Computed values

[GGA-PBE] NiPd in P63/mmc: D_calc = 10.26 g/cm^3, average nearest-neighbor distance ⟨dNN⟩ = 2.633 Å, lattice parameter a = 2.696 Å, lattice parameter c = 8.496 Å, mean bond length between the Ni site and its 12 nearest neighbours = 2.664 Å
[GGA-PBE] LiGa in Fd-3m: D_calc = 4.164 g/cm^3, average nearest-neighbor distance ⟨dNN⟩ = 2.708 Å, lattice parameter a = 6.254 Å, mean bond length between the Ga site and its 8 nearest neighbours = 2.708 Å; vs experiment: a = 6.15 Å (NaTl type, measured at 300 K, corrected to 10 K for thermal expansion)
[GGA-PBEsol] rock-salt SnTe in Fm-3m: D_calc = 6.579 g/cm^3, average nearest-neighbor distance ⟨dNN⟩ = 3.144 Å, lattice parameter a = 6.289 Å, mean bond length between the Sn site and its 6 nearest neighbours = 3.144 Å; vs experiment: density 6.45 g/cm³ (298 K), a = 6.313 Å (300 K)
[GGA-PBEsol] CdCrSeTe in R3m: D_calc = 5.504 g/cm^3, average nearest-neighbor distance ⟨dNN⟩ = 2.594 Å, lattice parameter a = 4.342 Å, lattice parameter c = 20.57 Å, mean bond length between the Cr site and its 4 nearest neighbours = 2.569 Å
[GGA-PBEsol] Pb2HfTiO6 in Fm-3m, -2.25% biaxial strain in the (001) plane: D_calc = 9.734 g/cm^3, average nearest-neighbor distance ⟨dNN⟩ = 2.108 Å, minimum distance from Ti to its nearest neighbors = 1.903 Å, longest Ti–neighbour distance in the first coordination sphere = 1.995 Å, lattice strain Δd/d0 of the (001) planes = 1.627 %
[GGA-PBE] Ta2NbAsO10 in Pm: D_calc = 5.997 g/cm^3, average nearest-neighbor distance ⟨dNN⟩ = 1.851 Å, lattice parameter a = 3.931 Å, unit cell dimension b = 3.801 Å, lattice parameter c = 12.78 Å, lattice parameter β (conventional cell) = 90.09 deg
[GGA-PBEsol] CrMoN2 in P-3m1, P-3m1 configuration, 62% heteroatomic pairs (remark: doubtful: the cells may differ in a second way, such as a distortion that only some of them made, so their differences needn't come from the stated change): D_calc = 8.209 g/cm^3, average nearest-neighbor distance ⟨dNN⟩ = 2.063 Å, lattice parameter a = 5.527 Å, lattice parameter c = 5.382 Å
[GGA-PBEsol] GaAlSb2 in Cm: D_calc = 4.879 g/cm^3, average nearest-neighbor distance ⟨dNN⟩ = 2.653 Å, lattice parameter a = 16.11 Å, unit cell dimension b = 4.335 Å, lattice parameter c = 10.34 Å, lattice parameter β (conventional cell) = 105.9 deg
[GGA-PBE] fcc Cu: D_calc = 8.810 g/cm^3, average nearest-neighbor distance ⟨dNN⟩ = 2.568 Å, lattice parameter a = 3.632 Å, mean bond length between the Cu site and its 12 nearest neighbours = 2.568 Å; vs experiment: density 8900 kg/m³ (300 K), a = 3.607 Å (fcc, X-ray diffraction)
[GGA-PBE] CaMg7Sn4 in P-43m: D_calc = 3.448 g/cm^3, average nearest-neighbor distance ⟨dNN⟩ = 2.970 Å, lattice parameter a = 6.910 Å, mean bond length between the Sn site and its 8 nearest neighbours = 2.993 Å
[GGA-PBEsol] Ba3Pb3Nb4S16 in C2/m: D_calc = 4.501 g/cm^3, average nearest-neighbor distance ⟨dNN⟩ = 2.416 Å, lattice parameter a = 17.71 Å, unit cell dimension b = 6.811 Å, lattice parameter c = 12.33 Å, lattice parameter β (conventional cell) = 107.9 deg
[GGA-PBE] CdZnO2 in P3m1: D_calc = 6.021 g/cm^3, average nearest-neighbor distance ⟨dNN⟩ = 2.044 Å, lattice parameter a = 3.430 Å, lattice parameter c = 5.678 Å, shortest interatomic distance involving Cd = 2.178 Å